{"compound": "wurtzite Al₀.₆₇Sc₀.₃₃N(0001) capacitor with short-circuited Pt(111) electrodes", "system": "8 cation planes thick, ordered alloy with zigzag chains of the rarer cation, fcc Pt strained to fit the film, single domain, with 1/3 F added for each outermost cation at its top interface", "method": "spin-polarized r2SCAN+rVV10 on geometries relaxed without spin", "remark": "not checked against measurements; an interface reacted", "ΔE (P_up state minus P_down state) [J/m^2]": -0.16}
{"compound": "zero-bias junction of FE ZrO₂(001) (Pca2_1) with Ti-terminated TiN(111) on both sides", "system": "8 cation planes thick, rock-salt TiN strained to fit the film, abrupt single-domain model, polarization counted from cubic fluorite, with 1/2 O added for each outermost cation at its top interface", "method": "spin-polarized r2SCAN+rVV10 on geometries relaxed without spin", "remark": "not checked against measurements", "ΔE (P_up state minus P_down state) [J/m^2]": -0.08}